When a Ga atom (with a share of the trapped electrons; neighbours O at 1.87, 1.91, 2.09 and 2.10 Å; nearest metal Zn at 2.50 Å; 1.81 Å from the defect) at an O vacancy (charge 0; the missing O was bonded to 1 Ga and 3 Zn; nearest metals Zn at 1.7 Å, Ga at 1.8 Å, Zn at 2.2 Å, Zn at 3.3 Å and Zn at 3.5 Å) in reduced-density amorphous InGaZnO4 (ρ = 5.53 g cm⁻³) is calculated with r2SCAN (remark: such values missed their lab check; a learned potential made the glass; the sign means little, as η is near 1), the gallium-71 quadrupolar coupling C_Q is 14.4 MHz and the quadrupolar asymmetry parameter ηQ is 0.98.